With BLYP, we obtain for Cu at the Mg position (site 2 of 2) in cubic Mg4ZrN4 (space group P-43m, #215) (site fraction 1/16) (remark: doubtful: it includes the strain energy of another functional's geometry) a substitution energy of 2.1 eV.
Calculations on the orthorhombic Ga2AlNAs2 (100) surface (space group Imm2, #44) (5.6 Å thick film) with PET-OMat-S (machine-learned potential) yield a γ_surf of 0.7 J/m^2.